r²SCAN+rVV10 predicts that Ag3ThI2Br6 (C2/m) has a real permittivity ε′ at 633 nm of 4.0 and a dielectric loss factor ε″ at 633 nm wavelength of 0.44. r2SCAN gives WNi2RhPt (P21/m) a real permittivity ε′ at 633 nm of 4.3 and a dielectric loss factor ε″ at 633 nm wavelength of 37.